Computed values

compound & space group & theory & remark & effective mass of electrons [m0] \\
\hline
HgAsOSe & C2 & r²SCAN & doubtful: it relaxed to a cell whose proportions differ from the given one's by over 8% & 1.08 \\
GeHfN$_2$O & Cm & GGA-PBEsol & - & 0.44 \\
NaAgPbCdCl$_6$ & R3 & SOGGA & - & 0.94 \\
BaGa$_2$Se$_2$Te$_2$ & Cccm & LDA & - & 0.29 \\
La$_2$GaCu$_3$O$_6$ & C2/m & r²SCAN & doubtful & 0.83 \\
HfSe$_2$Br$_2$ & C2/m & rVV10 & - & 0.46 \\
ZrTi2Ni3Si3 & P3m1 & GGA-PBEsol & - & 0.80 \\
Cs$_2$SrRuO$_6$ & Fm-3m & HSE & - & 0.84 \\
MgY$_2$SnO$_6$ & R-3 & OFR2 & - & 0.44 \\
Li3TaS4 & P-43m & rMGGAC & doubtful & 1.96 \\
Cs3KAu2AsP & Pm & GGA-PBEsol & - & 0.39 \\
Sc$_2$SSe$_2$ & R-3m & r²SCAN & - & 0.62 \\